Simulation summary

When orthorhombic ScGaAl$_{2}$O$_{6}$ [No. 33] is calculated with r2SCAN, averaged at 300 K, over all directions, the mean hole effective mass m$_{h}$* is 4.60 m₀.

When trigonal zinc perrhenate [No. 164] is calculated with DFT-HSE06, the calculated band gap E$_{g}$ is 5.45 eV.